Crystal & Space group & Case & Functional & Result \\
\hline
Ti3NiIr2GaAl2 & Amm2 & - & r2SCAN & mean imaginary part of the interband dielectric function from 800 to 2500 nm 30 \\
MnPd2Pt9 & P4/mmm & - & r2SCAN & g(EF) 1.32 per eV per atom \\
CsOsTaO6 & Imma & 189Os Mössbauer spectrum & r2SCAN & δ(Os) relative to the ¹⁸⁹Ir source -0.85 mm/s \\
cerium yttrium uranium oxide (CeY2UO8) & Pmmm & - & r2SCAN & number of electrons in occupied 5d states per Ce atom 1.3; band center ε_5d − E_VBM of occupied Ce states -2.96 eV; number of electrons in occupied 4f states per Ce atom 0.9; band center ε_4f − E_VBM of occupied Ce states -1.36 eV; number of electrons in occupied 4d states per Y atom 1.1; band center ε_4d − E_VBM of occupied Y states -2.83 eV \\
lithium bismuth oxide (LiBiO2) & P4/nmm & - & r2SCAN+rVV10 & mean Bader effective charge QB of Li 0.89 e; mean Bader effective charge QB of Bi 1.78 e; mean Bader effective charge QB of O -1.33 e \\
HfAg4Zn5 & P4/mmm & - & r2SCAN & ⟨V_Bader⟩(Hf) 16.6 Å3; ⟨V_Bader⟩(Ag) 17.9 Å3; ⟨V_Bader⟩(Zn) 14.3 Å3 \\
intermetallic Y2Sc5Ir3 & Cmc21 & - & r2SCAN & g(EF) 1.01 per eV per atom \\
barium bismuth indium telluride (Ba2BiInTe5) & Cmc21 & - & r2SCAN+rVV10 & conduction-band density-of-states effective mass 0.23 m_0; conduction band effective density of states Nc at room temperature 2.8e+18 per cm³; spacing of the two lowest CBs 0.45 eV; mh* 0.65 m_0; m*_DOS,h 2.1 m_0; 300 K effective density of valence-band states NV 7.7e+19 per cm³ \\
lithium thallium sulfide (LiTlS) & P4/nmm & - & r2SCAN+rVV10 & in-plane electron effective mass m*ab 0.26 m_0; me* along c 0.33 m_0 \\
Cs4ThO4 & C2/m & - & r2SCAN+rVV10 & number of electrons in occupied 5p states per Cs atom 5.9; band center ε_5p − E_VBM of occupied Cs states -8.32 eV; number of electrons in occupied 6d states per Th atom 1.5; band center ε_6d − E_VBM of occupied Th states -1.74 eV; number of electrons in occupied 5f states per Th atom 0.7; band center ε_5f − E_VBM of occupied Th states -0.82 eV \\
intermetallic Sr2Pd3Bi & R-3m & - & r2SCAN & Fermi-level DOS including spin-orbit effects 0.38 per eV per atom \\
lanthanum magnesium manganese nitride (LaMg2MnN4) & Pmn21 & - & r2SCAN & elastic tensor component C11 183 GPa; elastic tensor component C12 111 GPa; elastic tensor component C13 108 GPa; elastic tensor component C22 147 GPa; elastic tensor component C23 72.5 GPa; elastic tensor component C33 222 GPa \\
lithium lead titanium oxide (Li4PbTiO6) & C2 & - & r2SCAN & E_f -2.18 eV atom⁻¹ \\
intermetallic MnRuPtZn & F-43m & - & r2SCAN & colour parameter L* 79; CIE a* 3; b* value 2; CIELAB chroma 3 \\
TlAs4O6I & P6/mmm & - & r2SCAN+rVV10 shifted to the HSE06 gap & index of refraction at 589 nm for light polarized perpendicular to the c-axis 2.26; refractive index nc at 589 nm 2.10 \\
niobium iron boride (NbFe2B) & Cmcm & - & r2SCAN & elastic tensor component C11 328 GPa; elastic tensor component C12 166 GPa; elastic tensor component C13 146 GPa; elastic tensor component C22 428 GPa; elastic tensor component C23 94.6 GPa; elastic tensor component C33 352 GPa \\
Mn4OF6 & P42/nmc & - & r2SCAN+U & elastic tensor component C11 162 GPa; elastic tensor component C12 97.9 GPa; elastic tensor component C13 75.9 GPa; elastic tensor component C33 169 GPa; elastic tensor component C44 36.6 GPa; elastic tensor component C66 51.0 GPa \\
ScIr6Ga5 & Immm & - & r2SCAN & mean imaginary part of the interband dielectric function from 800 to 2500 nm 28 \\
SrGeP & P4/nmm & - & r2SCAN+rVV10 & colour parameter L* 69; CIE a* -9; b* value 7; CIELAB chroma 12 \\
cesium samarium thulium selenide (Cs4Sm3TmSe8) & R-3m & - & r2SCAN+rVV10 & conduction-band density-of-states effective mass 0.96 m_0; conduction band effective density of states Nc at room temperature 2.3e+19 per cm³; spacing of the two lowest CBs 0.01 eV; mh* 0.74 m_0; m*_DOS,h 1.5 m_0; 300 K effective density of valence-band states NV 4.6e+19 per cm³ \\
MgAgAu & Cmcm & - & r2SCAN & elastic tensor component C11 115 GPa; elastic tensor component C12 89.2 GPa; elastic tensor component C13 95.6 GPa; elastic tensor component C22 129 GPa; elastic tensor component C23 70.2 GPa; elastic tensor component C33 128 GPa \\
La5AcN6 & C2/m & - & r2SCAN & electron mass 2° off the [101] direction 0.25 m_0; electron m* (∥ b) 0.26 m_0; electron mass 2° off the [10−1] direction 0.31 m_0 \\
yttrium scandium antimonide (Y5ScSb6) & C2/m & - & HSE06 & calculated band gap Eg 0.00 eV \\
intermetallic Sc2RuPtGa4 & Amm2 & - & r2SCAN & width of the hyperbolic region 0.00 eV; mean imaginary part of the interband dielectric function from 800 to 2500 nm 33 \\